First-principles data

We ran r2SCAN+U on monoclinic YbMn₄Cm₃O₁₂ in Pm and found that its per-atom curium 6d orbital population (occupied states) is 1.2, its occupied Cm 6d band center relative to the Fermi level is -4.33 eV, its per-atom curium 5f orbital population (occupied states) is 7.1, its occupied Cm 5f band center relative to the Fermi level is -1.70 eV, its O 2p orbital occupancy per atom is 5.0 and its occupied O 2p band center relative to the Fermi level is -3.81 eV.